DFT results

α-cristobalite SiO2(101) slab bearing 4.9 single silanols (≡Si-OH) per square nanometer of surface, band of the Al-C stretch of CH3 bonded to Al (mixed with the antisymmetric Al-O stretch of O bonded to two Al and C; one mode per cell) at the reacting site after the step O-SiMe3* + [AlMe2(OiPr)]2 → O-Al2Me3(OiPr)2* + SiMe4 (earlier: SiMe3(NMe2) binds at O-H and loses NMe2 as HNMe2), computational cell 1.6 nm² in area
functional: DFT (PBEsol)
remark: such values missed their lab check in r2SCAN+rVV10; the product may have lower forms; less sure, as it couples to atoms that were held
harmonic wavenumber: 689 cm-1